Simulation summary

monoclinic Al4C3 (space group C2/m, monoclinic) / LAK / median energy of the optical transitions 6.712 eV
trigonal LaAgS2O8 (space group P-3m1, trigonal) / r2SCAN / median energy of the optical transitions 11.58 eV
Ag2CdGeS4 (space group Pmn21) / HSE06 / median energy of the optical transitions 6.709 eV
Te2SeSO8 (space group Cm) / HSE06 / median energy of the optical transitions 7.971 eV
orthorhombic SrTaNO2 (space group Ima2, orthorhombic) / r2SCAN / median energy of the optical transitions 5.729 eV
monoclinic BeZn4Te5 (space group Cm, monoclinic) / r2SCAN-L / median energy of the optical transitions 4.716 eV
orthorhombic Fe3RuAl12 (space group Amm2, orthorhombic) / HSE06 / median energy of the optical transitions 3.580 eV / energy of mixing from FeAl3 and RuAl3 in the P42/mnm structure 3.177 meV/atom
monoclinic Mg4SnS3Te2 (space group Cm, monoclinic) / PBEsol / median energy of the optical transitions 4.022 eV
orthorhombic Na3AsS4 (space group Pmn2_1, orthorhombic) / M08-HX / median energy of the optical transitions 10.37 eV
monoclinic NaSbS2 (space group C2/m, monoclinic) / TASK / median energy of the optical transitions 4.776 eV
monoclinic CaH4O2Cl2 (space group C2/m, monoclinic) / HSE06+BSE / median energy of the optical transitions 8.558 eV
RbCsAu4AsP (space group F222) / r2SCAN / median energy of the optical transitions 2.756 eV / energy of mixing from RbCsAu4P2 and RbCsAu4As2 in the I-4m2 structure 0.372 meV/atom
monoclinic In2AlPAs2 (space group Pm, monoclinic) / TPSSh / median energy of the optical transitions 4.625 eV
Li2ZnGeS4 (space group C2) / DD-RSH-CAM / median energy of the optical transitions 8.329 eV
Se8Te3O (space group C2) / r2SCAN+rVV10 (remark: doubtful: it relaxed to a cell whose proportions differ from the given one's by over 8%) / median energy of the optical transitions 3.045 eV / energy of mixing from Se2Te and Se2O in the C2 structure 46.70 meV/atom
β-BeO, Si(Be) center, 1 out of 16 / SOGGA11 / median energy of the optical transitions 12.42 eV